Simulation summary

| formula | symmetry | functional | result |
|---|---|---|---|
| ZnNi4Ti | F-43m | r2SCAN | plasma frequency 2.98 eV; rms Fermi velocity 2.47 ×10⁵ m/s; resistivity times mean free path 14.5 ×10⁻¹⁶ Ω m² |
| ZnMnY2C | P4/mmm | r2SCAN | nearest neighbours (Mn–C) 1.96 Å; nearest neighbours (Y–C) 2.47 Å; nearest neighbours (Y–Zn) 3.15 Å |
| Sn2TeAt2 | R-3m | r²SCAN+rVV10 | band centre from the valence band top (filled shells, Te 5p) -2.87 eV; electrons per atom (filled shells, At 6p) 5.1; band centre from the valence band top (filled shells, At 6p) -2.69 eV |
| Ag2Br13 | P-1 | r²SCAN+rVV10 | net moment 0.0 μB per atom |